Q: What does HISS give for interstitial Ti in monoclinic HfO2 (space group P21/c) (net spin 0 μB at charge 0 and 1 μB at charge -1) (remark: the spin is unsure; a lower electronic state was found; the carrier changes its orbital on the way; from an extrapolated curve; such barriers missed their lab check, and real ones can be far lower)?
A: The classical electron capture barrier at charge 0 from the configuration coordinate diagram is 0.06 eV and the Marcus-theory energy barrier to electron capture, initial charge 0 is 0.04 eV.